the FePSe (001) surface (P2_1/c) (7.9 Å slab) was studied in HSE, where its calculated band gap equals 0.00 eV.

The (10-10) surface of TlAlMo2O8 (P-3m1) (4.8 Å film) was studied in HSE (remark: doubtful: it includes the strain energy of another functional's geometry), where its surface formation energy equals 1.97 J/m^2.

RbCrSnSe4 (rubidium chromium tin selenide) (Pm) was studied in r²SCAN, where its maximum spin magnetic moment on a single atom equals 3.047 Bohr magnetons.

Within HSE06+D3(BJ), a freestanding sheet of ordered PtS0.5Se1.5 (Cm) (2L) is found to have a calculated band gap of 1.05 eV.